Computed values

Calculations on an O atom (bonded to 2 In and 1 Ga; 2.96 Å from the defect) at an O vacancy (charge 0; the missing O was bonded to 3 In and 1 Zn; nearest metals In at 1.9 Å, Zn at 2.3 Å, In at 2.4 Å, In at 2.5 Å and Zn at 2.8 Å) in amorphous oxide with a metal composition of In:Ga:Zn = 2:1:3 with DFT (r2SCAN) (remark: not checked against measurements; a learned potential made the glass; it may ionize in a larger cell; with the core hole its sign may differ) yield an initial-state O 1s binding energy relative to the average for oxygen in the defect-free film of 0.13 eV and an initial-state O 1s core-level shift (CLS) from the same atom's binding energy in the pristine structure of 0.08 eV.
Calculations on an O atom (bonded to 1 In and 2 Ga; to 2 In and 2 Ga without the defect; 3.15 Å from the defect) at interstitial H (charge +1; as a hydroxyl; nearest metals Ga at 2.4 Å, Ga at 2.5 Å, In at 3.0 Å, Ga at 3.2 Å and Ga at 3.3 Å) in amorphous In-Ga oxide (In:Ga = 1:2) with DFT (r2SCAN) (remark: not checked against measurements; a learned potential made the glass; includes a lasting rearrangement of the glass; without the cell's charged background, about 0.2 eV higher per unit of positive charge; with the core hole its sign may differ) yield an initial-state O 1s binding energy relative to the average for oxygen in the defect-free film of -0.58 eV and an initial-state O 1s core-level shift (CLS) from the same atom's binding energy in the pristine structure of -0.61 eV.
With DFT (r2SCAN), we obtain for an O atom (bonded to 2 In and 2 Zn; 2.59 Å from the defect) at an O vacancy holding one H (charge +1; as H on metal; the missing O was bonded to 3 In and 1 Zn; nearest metals In at 2.0 Å, In at 2.3 Å, Zn at 2.6 Å, In at 2.7 Å and In at 3.6 Å) in amorphous indium zinc oxide with an atomic In:Zn ratio of 1:3 (remark: not checked against measurements; a learned potential made the glass; without the cell's charged background, about 0.2 eV higher per unit of positive charge; with the core hole its sign may differ) an initial-state O 1s binding energy relative to the average for oxygen in the defect-free film of -0.12 eV and an initial-state O 1s core-level shift (CLS) from the same atom's binding energy in the pristine structure of 0.16 eV.
Calculations on an O atom (bonded to 3 Ga; 3.21 Å from the defect) at an O vacancy with one H 2.5 Å away (charge -1; as H on metal; the missing O was bonded to 2 In, 1 Ga and 1 Zn; the metals nearest to the vacant site are In at 1.8 Å, In at 1.9 Å, Ga at 2.3 Å, Zn at 2.5 Å and Zn at 3.7 Å) in amorphous In-Ga-Zn oxide (In:Ga:Zn = 1:3:2) with DFT (r2SCAN) (remark: not checked against measurements; a learned potential made the glass; metals trap two of the electrons, and in HSE06 such forms are almost never as stable as charge +1; without the cell's charged background, about 0.2 eV higher per unit of positive charge; with the core hole its sign may differ) yield an initial-state O 1s binding energy relative to the average for oxygen in the defect-free film of 0.45 eV and an initial-state O 1s core-level shift (CLS) from the same atom's binding energy in the pristine structure of 0.09 eV.
With DFT (r2SCAN), we obtain for an O atom (bonded to 1 In and 3 Zn; 2.91 Å from the defect) at interstitial H (charge -1; as a hydroxyl; nearest metals Zn at 2.4 Å, Zn at 2.5 Å, Zn at 2.7 Å, Zn at 2.8 Å and Zn at 2.8 Å) in amorphous In-Zn oxide (In:Zn = 1:5) (remark: not checked against measurements; a learned potential made the glass; it may ionize in a larger cell; metals trap two of the electrons, and in HSE06 such forms are almost never as stable as charge +1; without the cell's charged background, about 0.2 eV higher per unit of positive charge; with the core hole its sign may differ) an initial-state O 1s binding energy relative to the average for oxygen in the defect-free film of -0.10 eV and an initial-state O 1s core-level shift (CLS) from the same atom's binding energy in the pristine structure of -0.07 eV.
Calculations on an O atom (bonded to 4 In; to 3 In and 1 Zn without the defect; 2.28 Å from the defect) at an O vacancy with one H 3.4 Å away (charge -1; as H on metal; the missing O was bonded to 3 In and 1 Zn; the metals nearest to the vacant site are In at 1.7 Å, In at 2.0 Å, In at 2.4 Å, In at 2.5 Å and Zn at 3.7 Å) in amorphous In-Zn oxide (In:Zn = 5:1) with DFT (r2SCAN) (remark: not checked against measurements; a learned potential made the glass; the structure isn't a minimum in HSE06; it may ionize in a larger cell; metals trap two of the electrons, and in HSE06 such forms are almost never as stable as charge +1; without the cell's charged background, about 0.2 eV higher per unit of positive charge; with the core hole its sign may differ) yield an initial-state O 1s binding energy relative to the average for oxygen in the defect-free film of 0.03 eV and an initial-state O 1s core-level shift (CLS) from the same atom's binding energy in the pristine structure of -0.06 eV.
Calculations on an O atom (of a hydroxyl; neighbours Ga at 1.92 Å (which has 4 O), Ga at 1.94 Å (5 O); H at 0.990 Å; 0.99 Å from the defect) at interstitial H (charge +1; as a hydroxyl; nearest metals Ga at 2.4 Å, Ga at 2.4 Å, Ga at 2.6 Å, Ga at 2.9 Å and Ga at 2.9 Å) in amorphous gallium zinc oxide with an atomic Ga:Zn ratio of 2:1 with DFT (r2SCAN) (remark: not checked against measurements; a learned potential made the glass; includes a lasting rearrangement of the glass; without the cell's charged background, about 0.2 eV higher per unit of positive charge; with the core hole its sign may differ) yield an initial-state O 1s binding energy relative to the average for oxygen in the defect-free film of 0.87 eV and an initial-state O 1s core-level shift (CLS) from the same atom's binding energy in the pristine structure of 1.12 eV.
Calculations on an O atom (bonded to 2 Ga and 1 Zn; to 1 In, 2 Ga and 1 Zn without the defect; 3.04 Å from the defect) at interstitial H (charge -1; as a hydroxyl; nearest metals Ga at 2.4 Å, In at 2.8 Å, In at 3.0 Å, In at 3.2 Å and Ga at 3.2 Å) in amorphous oxide with a metal composition of In:Ga:Zn = 3:2:1 with DFT (r2SCAN) (remark: not checked against measurements; a learned potential made the glass; it may ionize in a larger cell; metals trap two of the electrons, and in HSE06 such forms are almost never as stable as charge +1; includes a lasting rearrangement of the glass; without the cell's charged background, about 0.2 eV higher per unit of positive charge; with the core hole its sign may differ) yield an initial-state O 1s binding energy relative to the average for oxygen in the defect-free film of 0.33 eV and an initial-state O 1s core-level shift (CLS) from the same atom's binding energy in the pristine structure of -0.10 eV.